Simulation summary

- (0 1 0) In5Se surface (#8), film 3.8 angstroms in thickness: LDA (remark: doubtful: the cells may differ in a second way, such as a distortion that only some of them made, so their differences needn't come from the stated change) electron work function 4.3 eV
- (1 1 0) Mo2NbW surface (#216), film 4.5 angstroms in thickness: HSE06 electron work function 4.4 eV
- Hf4STe9Zr, neutral Hf monovacancy (site 2 of 4) in a sheet, simulation box of 30 atoms: rev-vdW-DF2 (remark: doubtful) electron work function 5.2 eV
- (0 0 1) Fe4Pd2Pt3 surface (#12), film 7.7 angstroms in thickness: vdW-DF-C09 electron work function 4.9 eV
- Sc3Pt3CuGe2 (P-62m), (10-10) surface, 17.0 Å film: HSE06 electron work function 4.0 eV
- (11-20) Ba2NiZn surface (#160), film 6.5 angstroms in thickness: HSE06 electron work function 2.5 eV
- (0 0 1) P4V surface (#12), film 19.5 angstroms in thickness: optB86b-vdW electron work function 5.4 eV
- NiPt (P3m1), (11-20) surface, 5.3 Å film: HSE06 (remark: doubtful) electron work function 4.6 eV
- (1 1 0) AlMn2W surface (#225), film 4.1 angstroms in thickness: LDA electron work function 4.8 eV
- (0 1 0) Ga2IrSr2 surface (#12), film 6.5 angstroms in thickness: HISS electron work function 3.3 eV
- (10-10) Rh2SrZn surface (#166), film 7.6 angstroms in thickness: vdW-DF2 electron work function 3.5 eV
- TaNb2W2Mo (Cmmm), (100) surface, 9.6 Å film: r2SCAN+SOC electron work function 3.8 eV